1. amorphous gallium zinc oxide with an atomic Ga:Zn ratio of 5:1, O atom (neighbours Ga at 1.85 Å (which has 4 O), Ga at 1.90 Å (4 O), Zn at 2.16 Å (4 O), Ga at 2.17 Å (4 O); 2.48 Å from the defect) at an O vacancy holding one H (charge 0; as H on metal; the missing O was bonded to 2 Ga and 1 Zn; nearest metals Ga at 1.8 Å, Zn at 2.0 Å, Ga at 2.2 Å, Ga at 2.6 Å and Ga at 2.8 Å): DFT-r2SCAN (remark: not checked against measurements; a learned potential made the glass; this form is never the stable one in HSE06) ¹⁷O Fermi contact term -61.5 MHz, principal ¹⁷O hyperfine coupling constant of smallest magnitude -55.2 MHz, ¹⁷O hyperfine principal value (intermediate in magnitude) -55.4 MHz, largest-magnitude ¹⁷O A-tensor principal component -73.8 MHz
2. amorphous indium gallium oxide with an atomic In:Ga ratio of 1:2, O atom (neighbours Ga at 1.89 Å (which has 4 O), Ga at 2.01 Å (5 O), In at 2.16 Å (5 O), In at 2.37 Å (3 O); 4.93 Å from the defect) at an O vacancy holding one H (charge 0; as H on metal; the missing O was bonded to 2 In and 1 Ga; nearest metals Ga at 1.6 Å, In at 2.2 Å, In at 2.7 Å, Ga at 3.1 Å and Ga at 3.4 Å): LAK on r²SCAN geometries (remark: not checked against measurements; a learned potential made the glass; this form is never the stable one in HSE06) ¹⁷O Fermi contact term -77.0 MHz, principal ¹⁷O hyperfine coupling constant of smallest magnitude -67.0 MHz, ¹⁷O hyperfine principal value (intermediate in magnitude) -67.0 MHz, largest-magnitude ¹⁷O A-tensor principal component -98.0 MHz
3. low-density amorphous InGaZnO$_{4}$ (5.53 g/cm³), O atom (neighbours Zn at 2.05 Å (which has 4 O), In at 2.06 Å (5 O), In at 2.10 Å (4 O), Zn at 2.16 Å (5 O); 3.43 Å from the defect) at an O vacancy holding one H (charge 0; as H on metal; the missing O was bonded to 2 In and 1 Ga; nearest metals In at 1.9 Å, Ga at 2.0 Å, In at 2.2 Å, Zn at 3.9 Å and Zn at 3.9 Å): HSE06 on r²SCAN geometries (remark: not checked against measurements; a learned potential made the glass; this form is never the stable one in HSE06) ¹⁷O Fermi contact term -43.9 MHz, principal ¹⁷O hyperfine coupling constant of smallest magnitude -33.4 MHz, ¹⁷O hyperfine principal value (intermediate in magnitude) -33.6 MHz, largest-magnitude ¹⁷O A-tensor principal component -64.8 MHz
4. a-In–Ga–Zn–O with cation ratio In:Ga:Zn = 1:3:6, O atom (neighbours Ga at 1.85 Å (which has 4 O), Zn at 1.97 Å (5 O), Zn at 1.99 Å (4 O), Zn at 2.19 Å (5 O); 2.39 Å from the defect) at interstitial H (charge 0; as H on metal; nearest metals Zn at 1.8 Å, Zn at 2.4 Å, Ga at 2.7 Å, Ga at 2.8 Å and In at 3.3 Å): HSE06 on r²SCAN geometries (remark: a learned potential made the glass; the structure isn't a minimum in HSE06; this form is never the stable one in HSE06) ¹⁷O Fermi contact term -49.5 MHz, principal ¹⁷O hyperfine coupling constant of smallest magnitude -31.7 MHz, ¹⁷O hyperfine principal value (intermediate in magnitude) -31.9 MHz, largest-magnitude ¹⁷O A-tensor principal component -84.9 MHz
5. amorphous indium gallium oxide with an atomic In:Ga ratio of 1:1, O atom (neighbours Ga at 1.83 Å (which has 3 O), In at 2.35 Å (7 O), In at 2.38 Å (7 O), In at 2.45 Å (6 O); 2.94 Å from the defect) at an O vacancy (charge +1; the missing O was bonded to 1 In and 2 Ga; nearest metals Ga at 1.7 Å, Ga at 1.8 Å, In at 2.5 Å, In at 3.5 Å and In at 3.8 Å): LAK on r²SCAN geometries (remark: not checked against measurements; a learned potential made the glass; this form is never the stable one in HSE06) ¹⁷O Fermi contact term -45.8 MHz, principal ¹⁷O hyperfine coupling constant of smallest magnitude -24.7 MHz, ¹⁷O hyperfine principal value (intermediate in magnitude) -24.9 MHz, largest-magnitude ¹⁷O A-tensor principal component -87.9 MHz
6. a-In–Ga–Zn–O with cation ratio In:Ga:Zn = 5:1:6, O atom (neighbours Ga at 1.94 Å (which has 4 O), Zn at 1.99 Å (4 O), Zn at 2.00 Å (4 O), Zn at 2.10 Å (4 O); 2.54 Å from the defect) at interstitial H (charge 0; as H on metal; nearest metals Ga at 1.8 Å, Zn at 2.6 Å, Zn at 2.7 Å, Ga at 2.7 Å and In at 3.1 Å): DFT-r2SCAN (remark: a learned potential made the glass; this form is never the stable one in HSE06) ¹⁷O Fermi contact term -30.3 MHz, principal ¹⁷O hyperfine coupling constant of smallest magnitude -18.7 MHz, ¹⁷O hyperfine principal value (intermediate in magnitude) -18.8 MHz, largest-magnitude ¹⁷O A-tensor principal component -53.6 MHz
7. a-In–Ga–Zn–O with cation ratio In:Ga:Zn = 1:1:2, O atom (neighbours Zn at 1.94 Å (which has 4 O), In at 2.16 Å (6 O), In at 2.21 Å (4 O), In at 2.22 Å (5 O); 2.89 Å from the defect) at an O vacancy holding two H (charge +1; as H2; the missing O was bonded to 2 In and 2 Zn; nearest metals In at 2.1 Å, Zn at 2.3 Å, In at 2.6 Å, Zn at 3.0 Å and Ga at 3.4 Å): LAK on r²SCAN geometries (remark: not checked against measurements; a learned potential made the glass; it may ionize in a larger cell; this form is never the stable one in HSE06) ¹⁷O Fermi contact term -95.0 MHz, principal ¹⁷O hyperfine coupling constant of smallest magnitude -86.0 MHz, ¹⁷O hyperfine principal value (intermediate in magnitude) -86.0 MHz, largest-magnitude ¹⁷O A-tensor principal component -112 MHz
8. amorphous gallium zinc oxide with an atomic Ga:Zn ratio of 2:1, O atom (neighbours Ga at 1.89 Å (which has 3 O), Ga at 1.89 Å (4 O), Ga at 1.89 Å (3 O); 2.65 Å from the defect) at an O vacancy holding one H (charge 0; as H on metal; the missing O was bonded to 2 Ga and 1 Zn; nearest metals Zn at 1.9 Å, Ga at 2.0 Å, Ga at 2.5 Å, Ga at 2.7 Å and Ga at 3.2 Å): LAK on r²SCAN geometries (remark: not checked against measurements; a learned potential made the glass; this form is never the stable one in HSE06) ¹⁷O Fermi contact term -78.0 MHz, principal ¹⁷O hyperfine coupling constant of smallest magnitude -61.0 MHz, ¹⁷O hyperfine principal value (intermediate in magnitude) -62.0 MHz, largest-magnitude ¹⁷O A-tensor principal component -111 MHz
9. amorphous In-Zn oxide (In:Zn = 1:2), O atom (neighbours Zn at 2.00 Å (which has 4 O), Zn at 2.03 Å (5 O), Zn at 2.04 Å (4 O), In at 2.19 Å (5 O); 2.38 Å from the defect) with the most spin in its sphere at interstitial H (charge 0; as H on metal; nearest metals Zn at 1.7 Å, Zn at 1.8 Å, Zn at 2.5 Å, Zn at 3.1 Å and In at 3.3 Å): HSE06 on r²SCAN geometries (remark: a learned potential made the glass; the structure isn't a minimum in HSE06; this form is never the stable one in HSE06) ¹⁷O Fermi contact term -30.0 MHz, principal ¹⁷O hyperfine coupling constant of smallest magnitude 14.0 MHz, ¹⁷O hyperfine principal value (intermediate in magnitude) 14.0 MHz, largest-magnitude ¹⁷O A-tensor principal component -119 MHz
10. amorphous Ga-Zn oxide (Ga:Zn = 1:2), O atom (neighbours Ga at 1.93 Å (which has 4 O), Zn at 1.98 Å (4 O), Zn at 2.12 Å (5 O), Ga at 2.18 Å (5 O); H at 2.29 Å; 2.29 Å from the defect) at interstitial H (charge 0; as H on metal; nearest metals Zn at 1.7 Å, Ga at 1.9 Å, Ga at 2.7 Å, Zn at 2.9 Å and Ga at 2.9 Å): LAK on r²SCAN geometries (remark: a learned potential made the glass; the structure isn't a minimum in HSE06; this form is never the stable one in HSE06) ¹⁷O Fermi contact term -54.0 MHz, principal ¹⁷O hyperfine coupling constant of smallest magnitude -20.0 MHz, ¹⁷O hyperfine principal value (intermediate in magnitude) -20.0 MHz, largest-magnitude ¹⁷O A-tensor principal component -122 MHz
11. amorphous Ga2O3, O atom (neighbours Ga at 1.82 Å (which has 3 O), Ga at 1.87 Å (5 O), Ga at 1.89 Å (5 O); 3.2 Å from the defect) at an O vacancy (charge +1; the missing O was bonded to 3 Ga; nearest metals Ga at 1.8 Å, Ga at 1.9 Å, Ga at 2.2 Å, Ga at 3.4 Å and Ga at 3.5 Å): HSE06 on r²SCAN geometries (remark: not checked against measurements; a learned potential made the glass; this form is never the stable one in HSE06) ¹⁷O Fermi contact term -47.9 MHz, principal ¹⁷O hyperfine coupling constant of smallest magnitude -40.1 MHz, ¹⁷O hyperfine principal value (intermediate in magnitude) -40.4 MHz, largest-magnitude ¹⁷O A-tensor principal component -63.2 MHz
12. a-In–Ga–Zn–O with cation ratio In:Ga:Zn = 5:1:3, O atom (neighbours Zn at 1.96 Å (which has 4 O), In at 2.09 Å (6 O), In at 2.17 Å (3 O), In at 2.55 Å (6 O); 4.23 Å from the defect) at an O vacancy holding one H (charge 0; as H on metal; the missing O was bonded to 2 In, 1 Ga and 1 Zn; nearest metals Ga at 2.0 Å, In at 2.1 Å, In at 2.2 Å, Zn at 2.4 Å and In at 3.4 Å): DFT-r2SCAN (remark: not checked against measurements; a learned potential made the glass; this form is never the stable one in HSE06) ¹⁷O Fermi contact term -28.1 MHz, principal ¹⁷O hyperfine coupling constant of smallest magnitude -17.7 MHz, ¹⁷O hyperfine principal value (intermediate in magnitude) -17.9 MHz, largest-magnitude ¹⁷O A-tensor principal component -48.8 MHz
13. a-In–Ga–Zn–O with cation ratio In:Ga:Zn = 2:3:1, O atom (neighbours Ga at 1.88 Å (which has 4 O), Ga at 2.09 Å (3 O), Zn at 2.12 Å (5 O), In at 2.16 Å (4 O); 2.49 Å from the defect) at an O vacancy (charge +1; the missing O was bonded to 1 In and 2 Ga; nearest metals Ga at 1.7 Å, In at 2.1 Å, Ga at 2.3 Å, Ga at 3.2 Å and Ga at 3.7 Å): HSE06 on r²SCAN geometries (remark: not checked against measurements; a learned potential made the glass; this form is never the stable one in HSE06) ¹⁷O Fermi contact term -64.5 MHz, principal ¹⁷O hyperfine coupling constant of smallest magnitude -56.7 MHz, ¹⁷O hyperfine principal value (intermediate in magnitude) -56.8 MHz, largest-magnitude ¹⁷O A-tensor principal component -80.2 MHz
14. amorphous indium gallium oxide with an atomic In:Ga ratio of 1:5, O atom (neighbours Ga at 1.84 Å (which has 3 O), Ga at 1.89 Å (4 O), Ga at 1.99 Å (5 O); 2.83 Å from the defect) at an O vacancy (charge +1; the missing O was bonded to 3 Ga; nearest metals Ga at 1.8 Å, Ga at 1.8 Å, Ga at 2.0 Å, Ga at 3.3 Å and Ga at 3.5 Å): HSE06 on r²SCAN geometries (remark: not checked against measurements; a learned potential made the glass; this form is never the stable one in HSE06) ¹⁷O Fermi contact term -55.7 MHz, principal ¹⁷O hyperfine coupling constant of smallest magnitude -45.4 MHz, ¹⁷O hyperfine principal value (intermediate in magnitude) -46.6 MHz, largest-magnitude ¹⁷O A-tensor principal component -75.2 MHz
15. a-In–Ga–Zn–O with cation ratio In:Ga:Zn = 1:1:4, O atom (neighbours Zn at 1.92 Å (which has 3 O), Zn at 1.98 Å (4 O), Zn at 2.02 Å (4 O), In at 2.20 Å (6 O); 3.52 Å from the defect) at an O vacancy (charge +1; the missing O was bonded to 4 Zn; nearest metals Zn at 2.0 Å, Zn at 2.1 Å, Zn at 2.2 Å, Zn at 3.2 Å and Zn at 3.3 Å): LAK on r²SCAN geometries (remark: not checked against measurements; a learned potential made the glass; this form is never the stable one in HSE06) ¹⁷O Fermi contact term -23.9 MHz, principal ¹⁷O hyperfine coupling constant of smallest magnitude -18.3 MHz, ¹⁷O hyperfine principal value (intermediate in magnitude) -18.4 MHz, largest-magnitude ¹⁷O A-tensor principal component -35.0 MHz
16. a-In–Ga–Zn–O with cation ratio In:Ga:Zn = 1:3:2, O atom (neighbours Ga at 1.89 Å (which has 3 O), Ga at 1.91 Å (4 O), Zn at 2.07 Å (4 O), In at 2.48 Å (6 O); 3.22 Å from the defect) at an O vacancy (charge +1; the missing O was bonded to 2 Ga and 1 Zn; nearest metals Ga at 1.7 Å, Zn at 2.9 Å, Ga at 3.0 Å, Ga at 3.1 Å and Ga at 3.3 Å): HSE06 on r²SCAN geometries (remark: not checked against measurements; a learned potential made the glass; this form is never the stable one in HSE06) ¹⁷O Fermi contact term -55.5 MHz, principal ¹⁷O hyperfine coupling constant of smallest magnitude -45.2 MHz, ¹⁷O hyperfine principal value (intermediate in magnitude) -45.6 MHz, largest-magnitude ¹⁷O A-tensor principal component -75.7 MHz